Computed values

[DD-PBE0 on HSE06 geometries] HfZrO4 (Pc), Fe on Hf's site, polar orthorhombic phase, Hf and Zr in alternate (001) planes, charge 0, spin 3, about C1 symmetry, nucleus: Hf with 7 O at 2.02 to 2.31 Å, 4.0 Å from the atom with the most spin (remark: a lower, rearranged state exists): ∫(ρ↑ − ρ↓) dV over the atom's Voronoi cell = -0.009 electrons
[PBEsol on HSE06 geometries] beta-silicon nitride, P(Si) center, charge 0, spin 1/2, about C1 symmetry, nucleus: Si with 4 N at 1.73 Å, 4.9 Å from the atom with the most spin (remark: this charge is never the stable one): ∫(ρ↑ − ρ↓) dV over the atom's Voronoi cell = 0.011 electrons
[PBEsol on HSE06 geometries] zinc-blende SiGe (F-43m), P on Si's site next to a vacancy of Si, an ordered alloy, charge 0, spin 1/2, about C1 symmetry, nucleus: Si with 4 Ge at 2.40 to 2.49 Å, 5.81 Å from the atom with the most spin (remark: the ground state is unsure): ∫(ρ↑ − ρ↓) dV over the atom's Voronoi cell = 0.034 electrons
[PBEsol on HSE06 geometries] α-quartz silica, Sn(Si)-C(Si) pair, charge +1, spin 1/2, about C1 symmetry, nucleus: Si with 4 O at 1.60 to 1.67 Å, 1.67 Å from the atom with the most spin: ∫(ρ↑ − ρ↓) dV over the atom's Voronoi cell = -0.007 electrons
[r2SCAN on HSE06 geometries] beta-Ga2O3 (C2/m), Ge on Ga's site next to a vacancy of Ga, charge -1, spin 1/2, on the Ga site with 4 O at a mean 1.84 Å and the Ga site with 4 O at a mean 1.84 Å, about Cs symmetry, nucleus: Ga with 4 O at 1.83 to 1.87 Å, 4.14 Å from the atom with the most spin, mean of 2 alike (remark: this charge is never the stable one): ∫(ρ↑ − ρ↓) dV over the atom's Voronoi cell = 0.000 electrons
[r2SCAN on HSE06 geometries] monoclinic HfO2 (P21/c), W on Hf's site, charge -1, spin 3/2, about C1 symmetry, nucleus: Hf with 7 O at 2.04 to 2.24 Å, 3.15 Å from the atom with the most spin: ∫(ρ↑ − ρ↓) dV over the atom's Voronoi cell = 0.010 electrons
[r2SCAN on HSE06 geometries] rutile SnO2 (P42/mnm), N on O's site next to a vacancy of O, charge +2, spin 1/2, about C2v symmetry, nucleus: Sn with 5 O at 2.03 to 2.06 Å and 1 N at 2.25 Å, 2.25 Å from the atom with the most spin: ∫(ρ↑ − ρ↓) dV over the atom's Voronoi cell = -0.005 electrons
[PBEsol on HSE06 geometries] 4H-silicon carbide (P63mc, #186), W(Si) center, 4H polytype, charge -1, spin 3/2, on the hexagonal site of Si, about C3v symmetry, nucleus: Si with 4 C at 1.85 to 1.90 Å, 3.13 Å from the atom with the most spin, mean of 3 alike (remark: a mean over unlike nuclei or directions): ∫(ρ↑ − ρ↓) dV over the atom's Voronoi cell = 0.041 electrons
[DD-PBE0 on HSE06 geometries] orthorhombic disilicon dinitride oxide (Cmc21, #36), Fe(Si) center, charge 0, spin 2, about C1 symmetry, nucleus: Si with 1 O at 1.61 Å and 3 N at 1.72 to 1.73 Å, 3.01 Å from the atom with the most spin: ∫(ρ↑ − ρ↓) dV over the atom's Voronoi cell = 0.011 electrons
[PBEsol on HSE06 geometries] silicon-I, Fe(i)-Sn(Si) pair, charge +1, spin 3/2, about C2v symmetry, nucleus: Si with 4 Si at 2.35 to 2.36 Å, 4.77 Å from the atom with the most spin, mean of 2 alike: ∫(ρ↑ − ρ↓) dV over the atom's Voronoi cell = 0.005 electrons
[PBEsol on HSE06 geometries] monoclinic zirconia (P21/c, #14), V(O) center, charge -1, spin 1/2, on the O site with 4 Zr at a mean 2.21 Å, about C1 symmetry, nucleus: Zr with 6 O at 2.03 to 2.32 Å, 3.31 Å from the atom with the most spin: ∫(ρ↑ − ρ↓) dV over the atom's Voronoi cell = 0.093 electrons
[HSE06] anatase TiO2 (I41/amd), Y on Ti's site, charge +1, spin 1, about D2d symmetry, nucleus: Y with 6 O at 2.14 to 2.33 Å, part of the defect, 2.33 Å from the atom with the most spin (remark: a lower, rearranged state exists): ∫(ρ↑ − ρ↓) dV over the atom's Voronoi cell = -0.003 electrons, spin-up minus spin-down s occupation in the atom's PAW sphere = -0.002 electrons, p-projected spin magnetization within the atom's PAW sphere = -0.004 electrons, d-orbital spin population in the atom's PAW sphere = -0.007 electrons, atomic f spin population ρf (PAW sphere) = 0.001 electrons